{"compound": "splitting of adsorbed O2 into 2 adsorbed oxygen atoms on the iridium (211) surface bearing 1.6 acetylacetonate groups per square nanometer", "system": "1.82 nm² cell, acac: acetylacetonate", "method": "rev-vdW-DF2", "remark": "this method missed its lab check on clean surfaces' barriers; the layer has a lower arrangement that the search missed; the search may have missed a lower arrangement of the layer; no saddle was found on the path", "highest energy on the proposed pathway, referenced to products adsorbed on separate slabs [eV]": 2.65, "barrier along the proposed path, relative to the gas-phase reactant [eV]": -2.48}
{"compound": "reaction Ru(Me-amd)* → Ru* + Me-amd* on Ru(10-15) precovered with 13.3 O per nm²", "system": "1.35 nm² cell, Me-amd: N,N'-dimethylacetamidinate", "method": "optB88-vdW//rev-vdW-DF2", "remark": "the same calculation in rev-vdW-DF2 missed its lab check on clean surfaces' barriers; the layer rearranges into a higher form than its reference, and a lower one may exist; the search may have missed a lower arrangement of the layer; no saddle, and the path may rise further; the top lies below the separated reactants or products", "highest energy on the proposed pathway, referenced to products adsorbed on separate slabs [eV]": -0.01}
{"compound": "the reaction Si3H8* → SiH3SiH2SiH2* + H* on Si-terminated Mo3Si(110) precovered with 5.9 I per nm²", "system": "1.35 nm² cell", "method": "optB88-vdW//rev-vdW-DF2", "remark": "the same calculation in rev-vdW-DF2 missed its lab check on clean surfaces' barriers; the barrier may be far too high, as the top wasn't joined to the reactant; getting through the layer probably has a higher barrier; no saddle, as the path falls straight to the products", "highest energy on the proposed pathway, referenced to products adsorbed on separate slabs [eV]": 0.51, "barrier along the proposed path, relative to the gas-phase reactant [eV]": 0.57}
{"compound": "the reaction H2* → 2 H* on Rh(211) precovered with 2.2 (MeCp) per nm²", "system": "1.78 nm² cell", "method": "r2SCAN+rVV10//rev-vdW-DF2", "remark": "the same calculation in rev-vdW-DF2 missed its lab check on clean surfaces' barriers; no saddle, as the path falls straight to the products; the slab's lower magnetic state isn't used", "highest energy on the proposed pathway, referenced to products adsorbed on separate slabs [eV]": 0.69}